Computed values

compound	space group	theory	cell volume per atom [Å3/atom]
BaMnF₆	R3̄m, #166	r2SCAN+U	13.8